DFT results

fluorinated monoclinic HfO2(-111) with a surface F density of 18.3 × 10¹⁴ cm⁻², surface Hf atom (bonded to 4 O and 4 F; 2.4 Å below the adsorbate-free surface's top heavy atom) beside reacted AlHMe2 (split into CH3Al (on F) and CH4 (with no bond to the surface)), surface coverage 0.76 nm⁻²; r²SCAN on r²SCAN+rVV10 geometries (remark: the surface is metastable, as it has a lower form; other products may be lower); initial-state Bader charge of Hf (no core hole) 2.27 e